Calculated properties

1. amorphous In-Ga oxide (In:Ga = 2:1), O atom (bonded to 1 In and 2 Ga; 3.84 Å from the defect) at interstitial H (charge +1; as a hydroxyl; nearest metals In at 2.5 Å, In at 2.6 Å, In at 2.8 Å, Ga at 2.9 Å and In at 3.0 Å): LAK on r2SCAN geometries (remark: such values missed their lab check; a learned potential made the glass; includes a lasting rearrangement of the glass) quadrupole coupling C_Q of ¹⁷O 4.66 MHz
2. amorphous oxide with a metal composition of In:Ga:Zn = 1:4:1, O atom (bonded to 1 In and 2 Ga; 2.59 Å from the defect) at an O vacancy holding one H (charge -1; as H on metal; the missing O was bonded to 1 In and 2 Ga; nearest metals In at 1.8 Å, Ga at 1.8 Å, Ga at 2.4 Å, Ga at 3.2 Å and Ga at 3.3 Å): r2SCAN (remark: such values missed their lab check; a learned potential made the glass; metals trap two of the electrons, and in HSE06 such forms are almost never as stable as charge +1) quadrupole coupling C_Q of ¹⁷O 5.86 MHz, field-gradient asymmetry η 0.08